Simulation summary

Li4MoO5 (C2/c) by r2SCAN+U → bulk modulus B_0 79 GPa
orthorhombic Ba3Zn7O10 (Pnnm) by r²SCAN → bulk modulus B_0 68 GPa